DFT results

compound; symmetry; case; theory; remark; result; expt.
tin(IV) selenide (SnSe2); Fdd2; -; SG4; -; enthalpy of formation -0.28 eV/atom; SnSe2 (P-3m1): formation enthalpy -124.7 kJ/mol (298 K)
Hf6Nb2VIn3; Cmmm; -; PBEsol; without LO-TO splitting; highest optical phonon frequency at Γ 190 cm⁻¹; -
MgPt5; Cmmm; +1.5% uniaxial strain along [100]; PET-OMAD-S (machine-learned potential); -; softest optical mode frequency at q = 0 (negative if unstable) 87.44 cm⁻¹; -
Mg5ZnTe6; P-31m; +1% uniaxial strain along [0001]; PBEsol; without LO-TO splitting; highest optical phonon frequency at Γ 284 cm⁻¹; -